Simulation summary

r²SCAN+U run on CrCuSrF₆ (P2₁2₁2₁) finished: density = 4.32 g/cm³, energy above competing phases = 84 meV/atom
r2SCAN run on ordered ScSn₀.₅Ge₀.₅ (P2₁/m) finished: density = 5.46 g/cm³, energy above competing phases = 62 meV/atom, cohesive energy = 4.53 eV/atom, states at Fermi level = 0.50 per eV per atom
r2SCAN run on Ta₂ON₂ (I4/mmm) finished: density = 11.72 g/cm³, energy above competing phases = 123 meV/atom, cohesive energy = 7.39 eV/atom, states at Fermi level = 0.23 per eV per atom
r2SCAN run on WInO (P3̄) finished: density = 10.47 g/cm³, energy above competing phases = 169 meV/atom, cohesive energy = 5.28 eV/atom, states at Fermi level = 0.40 per eV per atom
r2SCAN run on ZrZnN (P3) finished: density = 7.23 g/cm³, energy above competing phases = 93 meV/atom, cohesive energy = 5.19 eV/atom, states at Fermi level = 0.22 per eV per atom
r²SCAN+rVV10 run on Zn3SnO5 (Pmma) finished: density = 6.27 g/cm³, energy above competing phases = 19 meV/atom, cohesive energy = 4.27 eV/atom
r2SCAN run on ZrCu₄O₄ (P2/c) finished: density = 5.45 g/cm³, energy above competing phases = 121 meV/atom, cohesive energy = 5.09 eV/atom
r²SCAN+rVV10 run on Hf₂Au₂O₅ (P2₁/c) finished: density = 12.30 g/cm³, energy above competing phases = 112 meV/atom, cohesive energy = 6.41 eV/atom, states at Fermi level = 0.14 per eV per atom
r²SCAN+U run on V₄MnO₅ (C2/m) finished: density = 5.52 g/cm³, energy above competing phases = 30 meV/atom
r²SCAN+U run on NiAl₂O₅ (P2₁/c) finished: density = 4.53 g/cm³, energy above competing phases = 49 meV/atom
r2SCAN run on Gd₄O₅ (P2) finished: density = 7.45 g/cm³, energy above competing phases = 52 meV/atom, cohesive energy = 6.76 eV/atom
r2SCAN run on BaZrSnO5 (I-4m2) finished: density = 6.25 g/cm³, energy above competing phases = 52 meV/atom, cohesive energy = 6.06 eV/atom
r2SCAN run on WAg₄O₅ (P42₁2) finished: density = 7.69 g/cm³, energy above competing phases = 2 meV/atom, cohesive energy = 4.39 eV/atom
r2SCAN run on WTiZn₂N₄ (R3m) finished: density = 8.27 g/cm³, cohesive energy = 5.04 eV/atom
r²SCAN+rVV10 run on Rh₃MnSb₄ (P6₃/mmc) finished: density = 8.93 g/cm³, energy above competing phases = 134 meV/atom, cohesive energy = 4.39 eV/atom, states at Fermi level = 0.55 per eV per atom
r2SCAN run on BeMnSiO₅H (P2₁/c) finished: density = 3.40 g/cm³, energy above competing phases = 25 meV/atom, cohesive energy = 5.55 eV/atom